DFT results

Compound, Case, Method, Result
"TS2 of the aqueous ScF2(H2O)-NHSc(OH)2(H2O) + F⁻ reaction (Sc–N cleavage, cluster model of ScN)", "3 further explicit waters, etchant at 1 mol/L, a path on which the metal first binds the new group; at this point: Sc-N breaks and H transfer", B3LYP-D4/C-PCM, internuclear distance of the scissile Sc–N bond to the leaving group 2.823 Å; imaginary-mode frequency ν_i (magnitude) 139 cm^-1
the gas-phase protolysis Sc(Me-amd)3 + N2H4 → Sc(Me-amd)2(NH2NH) + HMe-amd, "HMe-amd: N,N'-dimethylacetamidine, Me-amd: N,N'-dimethylacetamidinate", ωB97X-D3(BJ), length of the first reactant's scandium–nitrogen bond undergoing reaction 2.18 Å; Mayer bond order in reactant 1 of the Sc–N bond involved in the reaction 0.99; Hirshfeld atomic charge on scandium in reactant 1 0.50 e; length of the reacting H–N bond in the second reactant 1.02 Å; Mayer bond order in reactant 2 of the H–N bond involved in the reaction 0.99
transition state of the gas-phase ligand exchange Sc(Me-amd)3 + BH3 → ScH(Me-amd)2 + BH2N(C(CH3)(NCH3))(CH3), "singlet path, step 1 of 2; Me-amd: N,N'-dimethylacetamidinate", ωB97X-D3(BJ), r_Sc–N (bond cleaved in the reaction) 2.19 Å; Mayer bond order of the Sc–N bond broken in the reaction 1.02; r_B–H (bond cleaved in the reaction) 1.20 Å; Mayer bond order of the B–H bond broken in the reaction 0.96; Sc-H internuclear distance for the bond formed in going from reactants to products 3.30 Å; Mayer bond order (MBO) of the Sc–H bond created during the reaction 0.00
first intermediate in the cleavage of the Sc–N bond of the ScN cluster model ScF2(H2O)-NHSc(OH)2(H2O) by HF2⁻ in water, "3 further explicit waters, etchant at 1 mol/L, a path on which the metal first binds the new group; at this point: with the bond whole and a new group other than water on the metal", B3LYP-D4/C-PCM, internuclear distance of the scissile Sc–N bond to the leaving group 2.276 Å